Simulation summary

With DFT-r2SCAN, we obtain for K2LiSbO4 [#82] an electrons per atom (filled shells, O 2p) of 5.2 and a band centre from the valence band top (filled shells, O 2p) of -0.99 eV. With DFT-r2SCAN, we obtain for Nb5Mn4Fe [P4/mmm] a nearest neighbours (Nb–Mn) of 2.64 Å and a nearest neighbours (Nb–Fe) of 2.66 Å. With DFT-r2SCAN, we obtain for Nb2Cr2C3 [#12] an elastic constant (C46) of -22.7 GPa. With r²SCAN+rVV10, we obtain for K4SnS4 [P42/nmc] a mean Bader charge (K) of 0.82 e, a mean Bader charge (Sn) of 1.54 e and a mean Bader charge (S) of -1.20 e.